First-principles data

compound  space group  case  functional  remark  result  measured
NaIn<sub>2</sub>GaI<sub>4</sub>  P2/m  -1.5% uniaxial deformation along [001]  DFT (PBEsol)  -  min. optical phonon freq. at Γ (imag. as negative) 23.18 cm^-1  -
HfZr<sub>2</sub>S<sub>6</sub>  R-3  -  r2SCAN+D3(BJ)  -  min. optical phonon freq. at Γ (imag. as negative) 62.10 cm^-1  -
SnBi4S7  P-3m1  -  rVV10  -  enthalpy of formation -0.51 eV per atom  -
YAgSeS  P3m1  superlattice, 1/1 stacking  r2SCAN meta-GGA  -  enthalpy of formation -1.49 eV per atom  -
B3 BeSe  -  (001)-plane biaxial strain: -1.5%  DFT (PBEsol)  -  elastic strain energy 3.563 meV per atom; ⟨σ<sub>∥</sub>⟩ (tension positive) -2.229 GPa  -
MgZn3O2S2  Pmm2  -  HSE06 hybrid DFT  -  theoretical density 4.845 g/cm^3; mean nearest-neighbour (NN) spacing 2.102 angstrom; a-axis lattice constant 3.549 angstrom; unit-cell parameter b 4.038 angstrom; unit-cell edge length c 7.570 angstrom; average distance between each Mg atom and its closest neighbour 2.026 angstrom  -
YGaH<sub>6</sub>  R-3m  -  vdW-DF2  without LO-TO splitting  maximum zone-center phonon frequency (no LO-TO splitting) 1617 cm^-1  -
Mg<sub>4</sub>ZnCdO<sub>6</sub>  C2/m  -  r2SCAN meta-GGA  -  computed band-gap energy 2.94 eV  -
NbNiSi  P4/nmm  -  r2SCAN meta-GGA  -  intrinsic resistivity at 300 K 23.8 μΩ cm  -
monoclinic Y<sub>2</sub>O<sub>3</sub>  C2/m  -  HSE06+BSE  -  lowest direct exciton binding energy 0.614 eV; n<sub>BSE</sub>(589 nm) 2.076  refractive index = 1.97 (B-type, at 589 nm, only one index listed)
Tl<sub>3</sub>InH<sub>4</sub>S<sub>4</sub>  P1  -  rVV10  -  theoretical density 5.020 g/cm^3; mean nearest-neighbour (NN) spacing 1.977 angstrom; a-axis lattice constant 4.037 angstrom; unit-cell parameter b 7.003 angstrom; unit-cell edge length c 10.76 angstrom; average distance from In to its 4 nearest neighbors 2.617 angstrom  -
Cs<sub>2</sub>NaNbSe<sub>4</sub>  I-42m  -  DFT (PBEsol)  -  elastic tensor component C<sub>13</sub> 3.86 GPa; elastic tensor component C<sub>33</sub> 39.84 GPa; elastic tensor component C<sub>44</sub> 1.42 GPa; Poisson's ratio (Voigt–Reuss–Hill average) 0.362  -